Simulation summary

With hybrid DFT (HSE06), we obtain for Rb2BrI (space group P4/mmm, no. 123) (in the Cs2BrI lattice) a calculated band gap of 4.72 eV.